Simulation summary

## LiNbO2 in P63/mmc, at 1.5 GPa
GW (G0W0 from PBE) results
calculated energy band gap: 2.46 eV

## rhombohedral HfZn<sub>2</sub>SiO<sub>6</sub> in R3
SevenNet-l3i5 (machine-learned potential) results
volume per atom: 10.5 Å^3/atom